Na3ScCl6 (R3, No. 146), using the Na3LuCl6 cell parameters by r2SCAN0 → calculated band gap 6.89 eV
Ta2Al2O2BrCl7 (P1), on the lattice of Ta2Ga2O2BrCl7 by vdW-DF2 → calculated band gap 0.00 eV
C10Cl8 (P21/c, No. 14) by PBEsol+D3(BJ) → calculated band gap 2.12 eV
YFeC2 (Amm2, No. 38) by DFT-HSE06 → calculated band gap 0.00 eV
Mg2Lu2O5 (P63/mmc, No. 194) by RS-DDH → calculated band gap 5.23 eV
LiAlSiGeO6 (P2, No. 3), +1% (010) biaxial strain, out-of-plane dimension fixed by GW (G0W0 from HSE06) → calculated band gap 7.90 eV
C13H9BrN2O2Te (P21/c, No. 14) by r2SCAN+D3(BJ) → calculated band gap 1.46 eV
Na4CdAs2 (R-3m, No. 166) by DFT-HSE06 → calculated band gap 1.03 eV
In5GaP4Sb2 (Pmm2, No. 25), (010)-plane biaxial strain: -1.6% by DFT-PBEsol → calculated band gap 0.00 eV
BaAl2SnO6 (P4/mmm, No. 123) by DFT-PBEsol → calculated band gap 0.00 eV
C4S6 (P21/c, No. 14), (010)-plane biaxial strain: -1% by DD-RSH-CAM → calculated band gap 3.30 eV
MgAg2SnSe4 (I-42m, No. 121), (110)-plane biaxial strain: -0.75% by TPSSh → calculated band gap 0.86 eV
wolframite-type ZnWO4, at a pressure of 5 GPa by DSH → calculated band gap 5.26 eV
Ti3CrTe6 (R-3, No. 148) by DFT (LDA) → calculated band gap 0.00 eV
Cu2SnTe3 (Imm2, No. 44), (010)-plane biaxial strain: +1% by HISS (remark: doubtful) → calculated band gap 0.50 eV
ordered ZnSe0.25Te0.5S0.25 (Cm, No. 8), +1.6% uniaxial deformation along [001], cell otherwise fixed by DSH → calculated band gap 2.05 eV
ScNiBi2 (P4/nmm, No. 129) by mBEEF → calculated band gap 0.00 eV
Pd2Cu7Sn3 (Imm2, No. 44), using the Ni2Cu7Sn3 cell parameters by HISS → calculated band gap 0.00 eV
Rh5Al3 (Cmmm, No. 65), +2% (010) biaxial strain, out-of-plane dimension fixed by DFT-PBEsol → calculated band gap 0.00 eV
TaCoNiAl5 (Pmm2, No. 25), using the TaNbNiAl5 cell parameters by DFT-r2SCAN → calculated band gap 0.00 eV
Li2GeI4 (I4/mmm, No. 139) by SCAN → calculated band gap 0.94 eV
Mg3BN3 (P4/mmm, No. 123) by DFT-HSE06 → calculated band gap 1.17 eV
CH4N2O (P21212), at 0.5 GPa by HSE06+D3(BJ) → calculated band gap 7.03 eV
CuNb (Pm-3m, No. 221) by WC → calculated band gap 0.00 eV
Ti2Ag3 (I4/mmm, No. 139), at a pressure of 5 GPa by HSEsol → calculated band gap 0.00 eV
Nb4CrOsB4 (P4/m) by DFT (LDA) → calculated band gap 0.00 eV
ordered Ge1.5Si0.5C3 (R3m, No. 160) by r2SCAN+rVV10 → calculated band gap 0.00 eV
ZrTaGa4 (P6/mmm, No. 191) by r2SCAN+SOC → calculated band gap 0.00 eV
ZrPt2In5 (I4/mmm, No. 139), using the ZrNi2In5 cell parameters by DFT-r2SCAN → calculated band gap 0.00 eV
Ta5Cr4 (I4/mmm), -3% biaxial strain in the (110) plane by WC → calculated band gap 0.00 eV
NiSnBi (R-3m, No. 166) by HSE06+D3(BJ) → calculated band gap 0.00 eV
CaIr2Pb7 (I4/mmm), on the lattice of CaIr2In7 by r2SCAN+rVV10+SOC → calculated band gap 0.00 eV